DFT results

Formula, Symmetry, Theory, Electron effective mass [m0]
Mg30CoAlO32, P4/mmm, r2SCAN+U, 0.38
Sr2TeCl2, P-3m1, r2SCAN+rVV10, 0.56
(NH4)2MoS4, Pnma, r2SCAN+rVV10, 1.20
Hf2ON2, P1, DFT-r2SCAN, 1.20
HgGe2S4, I4/m, r2SCAN+rVV10, 0.49
PtVO4, I4_1md, DFT-r2SCAN, 3.10
Fr2KTlCl6, Fm-3m, r2SCAN+rVV10, 0.64
Ba2CaC6O6N6, R-3, DFT-r2SCAN, 3.30
LiPaO3, Pnma, DFT-r2SCAN, 9.60
Ba3SrRu2O9, P-3m1, DFT-r2SCAN, 2.20
Na2CaUCl8, P2/m, r2SCAN+U, 24.00
SnSeS, Pmn2_1, r2SCAN+rVV10, 0.39